Calculated properties

## Hf<sub>4</sub>Ga<sub>2</sub>CN [P-3m1]
optB88-vdW results
remark: doubtful: it includes the strain energy of another functional's geometry
energy of formation: -1.12 eV per atom

## LaNi<sub>2</sub>B<sub>2</sub>C [I4/mmm]
r2SCAN-L results
volume: 11.7 Å³ per atom

## K<sub>2</sub>BaW<sub>2</sub>O<sub>8</sub> [R-3m]
TPSS results
remark: doubtful: it includes the strain energy of another functional's geometry
energy of formation: -2.34 eV per atom

## FeO [P4<sub>2</sub>/mmc], constrained to the CuO lattice
MS-B86bl results
calculated band gap: 0.00 eV